First-principles data

With r²SCAN+SOC, we obtain for Ga₅SbAs₄ (space group No. 82) a direction-averaged hole mass mh (harmonic mean) of 0.102 mₑ.

With r²SCAN, we obtain for NaIn₃Sb₂Te₂ (space group No. 115) a direction-averaged hole mass mh (harmonic mean) of 0.192 mₑ.

With r²SCAN+SOC, we obtain for InCdBiBr₄Cl₂ (space group No. 5) a direction-averaged hole mass mh (harmonic mean) of 0.740 mₑ and an energy relative to the composition-weighted average of InCdBiCl₆ and InCdBiBr₆ in their P312 forms of 0.129 meV/atom.

Calculations on PoTe3Se8 (space group C2) with r²SCAN yield a direction-averaged hole mass mh (harmonic mean) of 0.251 mₑ.

With BLYP, we obtain for SrCaC₂O₆ (space group No. 148) a direction-averaged hole mass mh (harmonic mean) of 2.840 mₑ.

Calculations on SnGeTi₂O₆ (space group No. 6) with HLE17 yield a direction-averaged hole mass mh (harmonic mean) of 2.333 mₑ.

With mBEEF, we obtain for NaScSSe (space group No. 156) (remark: doubtful) a direction-averaged hole mass mh (harmonic mean) of 0.538 mₑ.

Calculations on Au₂Al₂SeS₃ (space group No. 8) with TASK (remark: doubtful) yield a direction-averaged hole mass mh (harmonic mean) of 0.605 mₑ.